Task: estimate the r²SCAN result for PtZn7 (Fm-3m) (ε_biax = +0.5% in the (110) plane) (remark: doubtful: the k-mesh, or the interpolation on it, may be too coarse).
Answer: density 9.616 g/cc, average nearest-neighbor distance 2.693 Å, shortest Pt–X distance (X in the first shell) 2.693 Å and lattice strain Δd/d0 of the (110) planes -0.487 %